1. HfTi2 (P6/mmm): r²SCAN atomic volume 18.9 Å³/atom
2. HHfIr (#63): r²SCAN ΔE$_{f}$ -0.65 eV/atom
3. K$_{6}$Po$_{2}$Te (#139), without spin polarization: r²SCAN+rVV10 atomic volume 46.5 Å³/atom
4. sodium europium molybdate (NaEuMo$_{2}$O$_{8}$) (#12): the free ion's multiplets effective magnetic moment of the free f ion at 300 K 3.1 μ_B